Computed values

When orthorhombic CaAu2Si in Cmcm, no. 63 is calculated with r2SCAN, the Vzz(Au) is -17.2 ×10²¹ V/m² and the EFG asymmetry parameter η at the Au site is 0.09.
We ran r2SCAN on Pd12PtAg3 in P4/mmm and found that its Vzz(Pt) is 1.57 ×10²¹ V/m² and its EFG asymmetry parameter η at the Pt site is 0.00.
We ran r2SCAN on tetragonal NiPt2Au in P4mm, no. 99 and found that its Vzz(Au) is 1.02 ×10²¹ V/m² and its EFG asymmetry parameter η at the Au site is 0.00.
We ran r²SCAN+U on orthorhombic CoRuIr2O8 in Cmmm, no. 65 and found that its Vzz(Ir) is -19.4 ×10²¹ V/m², its EFG asymmetry parameter η at the Ir site is 0.69, its magnitude of e²qQ/h at the Ir site is 383 MHz and its highest NQR transition frequency for Ir is 206 MHz.
We ran r2SCAN on hexagonal NiAuS2 in P63/mmc, no. 194 and found that its Vzz(Au) is -45.1 ×10²¹ V/m² and its EFG asymmetry parameter η at the Au site is 0.00.
We ran r2SCAN on tetragonal Y2PtGe2 in P4/mbm, no. 127 and found that its Vzz(Pt) is -15.2 ×10²¹ V/m² and its EFG asymmetry parameter η at the Pt site is 0.00.
We ran r²SCAN+rVV10 on monoclinic HgAsS2 in C2, no. 5 and found that its Vzz(Hg) is -54.1 ×10²¹ V/m², its EFG asymmetry parameter η at the Hg site is 0.17, its magnitude of e²qQ/h at the Hg site is 506 MHz and its highest NQR transition frequency for Hg is 254 MHz.
When tetragonal Sr2Pt3AuBi4 in P-4m2, no. 115 is calculated with r²SCAN+rVV10, the Vzz(Au) is -5.41 ×10²¹ V/m² and the EFG asymmetry parameter η at the Au site is 0.00.
When orthorhombic HfZr2IrAg2Al3 in Amm2, no. 38 is calculated with r2SCAN, the Vzz(Ir) is -14.3 ×10²¹ V/m², the EFG asymmetry parameter η at the Ir site is 0.01, the magnitude of e²qQ/h at the Ir site is 282 MHz and the highest NQR transition frequency for Ir is 141 MHz.
We ran r2SCAN on monoclinic Tl2OsO2F4 in C2/m, no. 12 and found that its Vzz(Os) is -47.4 ×10²¹ V/m², its EFG asymmetry parameter η at the Os site is 0.02, its magnitude of e²qQ/h at the Os site is 986 MHz and its highest NQR transition frequency for Os is 493 MHz.
We ran r2SCAN on HfPdPt6 in P4/mmm and found that its Vzz(Hf) is -5.33 ×10²¹ V/m², its magnitude of e²qQ/h at the Hf site is 435 MHz and its highest NQR transition frequency for Hf is 93.1 MHz.
We ran r2SCAN on CeOs2 in Fd-3m and found that its Vzz(Os) is -27.7 ×10²¹ V/m², its EFG asymmetry parameter η at the Os site is 0.00, its magnitude of e²qQ/h at the Os site is 577 MHz and its highest NQR transition frequency for Os is 288 MHz.
When IrI2Cl in C2/m is calculated with r²SCAN+rVV10, the Vzz(Ir) is 4.22 ×10²¹ V/m², the EFG asymmetry parameter η at the Ir site is 0.49, the magnitude of e²qQ/h at the Ir site is 83.2 MHz and the highest NQR transition frequency for Ir is 43.3 MHz.
When monoclinic Tl2HgNp3O12 in C2/m, no. 12 is calculated with r2SCAN, the Vzz(Hg) is -57.9 ×10²¹ V/m², the EFG asymmetry parameter η at the Hg site is 0.08, the magnitude of e²qQ/h at the Hg site is 542 MHz and the highest NQR transition frequency for Hg is 271 MHz.
We ran r2SCAN on hexagonal Y3Mg3IrPtCu in P-6, no. 174 and found that its Vzz(Ir) is 20.9 ×10²¹ V/m², its EFG asymmetry parameter η at the Ir site is 0.00, its magnitude of e²qQ/h at the Ir site is 412 MHz, its highest NQR transition frequency for Ir is 206 MHz, its Vzz(Pt) is 17.1 ×10²¹ V/m² and its EFG asymmetry parameter η at the Pt site is 0.00.
When orthorhombic TaFeNiPt in Pmmm, no. 47 is calculated with r2SCAN, the Vzz(Pt) is -8.52 ×10²¹ V/m² and the EFG asymmetry parameter η at the Pt site is 0.20.
We ran r2SCAN on Er5Au2Sb in I4/mcm and found that its Vzz(Au) is -17.5 ×10²¹ V/m², its EFG asymmetry parameter η at the Au site is 0.65, its magnitude of e²qQ/h at the Au site is 232 MHz and its highest NQR transition frequency for Au is 124 MHz.
We ran r2SCAN on monoclinic HgTi(AsO4)2 in C2/m, no. 12 and found that its Vzz(Hg) is -53.1 ×10²¹ V/m², its EFG asymmetry parameter η at the Hg site is 0.21, its magnitude of e²qQ/h at the Hg site is 497 MHz and its highest NQR transition frequency for Hg is 250 MHz.
When tetragonal Y2RuPt3Si4 in P-4m2, no. 115 is calculated with r2SCAN, the Vzz(Ru) is -2.74 ×10²¹ V/m², the magnitude of e²qQ/h at the Ru site is 30.5 MHz and the highest NQR transition frequency for Ru is 9.14 MHz.
We ran r2SCAN on tetragonal BaIrAgIn2 in P4/mmm, no. 123 and found that its Vzz(Ir) is -3.10 ×10²¹ V/m² and its EFG asymmetry parameter η at the Ir site is 0.00.
When orthorhombic Ca3PtZn2 in Pnma, no. 62 is calculated with r2SCAN, the Vzz(Pt) is 15.2 ×10²¹ V/m² and the EFG asymmetry parameter η at the Pt site is 0.34.
When Y3Au2Cd3 in P-62m is calculated with r2SCAN, the Vzz(Au) is 16.0 ×10²¹ V/m², the EFG asymmetry parameter η at the Au site is 0.00, the magnitude of e²qQ/h at the Au site is 212 MHz and the highest NQR transition frequency for Au is 106 MHz.
When orthorhombic AuGeTe in Pmn21, no. 31 is calculated with r²SCAN+rVV10, the Vzz(Au) is 26.6 ×10²¹ V/m², the EFG asymmetry parameter η at the Au site is 0.40, the magnitude of e²qQ/h at the Au site is 351 MHz and the highest NQR transition frequency for Au is 180 MHz.
We ran r2SCAN on orthorhombic Y3RhIr2Ga2Sn in Amm2, no. 38 and found that its Vzz(Ir) is 32.5 ×10²¹ V/m², its EFG asymmetry parameter η at the Ir site is 0.19, its magnitude of e²qQ/h at the Ir site is 641 MHz and its highest NQR transition frequency for Ir is 322 MHz.
When cubic YMgPt4 in F-43m, no. 216 is calculated with r2SCAN, the Vzz(Pt) is -24.6 ×10²¹ V/m² and the EFG asymmetry parameter η at the Pt site is 0.00.
When Pd2Pt2Au3 in C2/m is calculated with r2SCAN, the Vzz(Pt) is 4.00 ×10²¹ V/m² and the EFG asymmetry parameter η at the Pt site is 0.90.
We ran r2SCAN on tetragonal Ti5IrGa2 in I4/mmm, no. 139 and found that its Vzz(Ir) is 24.8 ×10²¹ V/m², its EFG asymmetry parameter η at the Ir site is 0.00, its magnitude of e²qQ/h at the Ir site is 489 MHz and its highest NQR transition frequency for Ir is 245 MHz.
We ran r2SCAN on orthorhombic Rh14IrZn in Amm2, no. 38 and found that its Vzz(Ir) is -5.33 ×10²¹ V/m², its EFG asymmetry parameter η at the Ir site is 0.23, its magnitude of e²qQ/h at the Ir site is 105 MHz and its highest NQR transition frequency for Ir is 53.1 MHz.
We ran r2SCAN on hexagonal Hf3Zr3AuSb2 in P-62m, no. 189 and found that its Vzz(Au) is 8.96 ×10²¹ V/m², its EFG asymmetry parameter η at the Au site is 0.00, its magnitude of e²qQ/h at the Au site is 118 MHz and its highest NQR transition frequency for Au is 59.2 MHz.
When Pd3AuSb in C2/c is calculated with r2SCAN, the Vzz(Au) is 4.37 ×10²¹ V/m², the EFG asymmetry parameter η at the Au site is 0.20, the magnitude of e²qQ/h at the Au site is 57.8 MHz and the highest NQR transition frequency for Au is 29.1 MHz.
When Pt2AgB in Cmcm is calculated with r2SCAN, the Vzz(Pt) is -9.90 ×10²¹ V/m², the EFG asymmetry parameter η at the Pt site is 0.05 and the Vzz(B) is -0.28 ×10²¹ V/m².
We ran r2SCAN on orthorhombic CaIrPd in Imma, no. 74 and found that its Vzz(Ir) is -15.0 ×10²¹ V/m² and its EFG asymmetry parameter η at the Ir site is 0.38.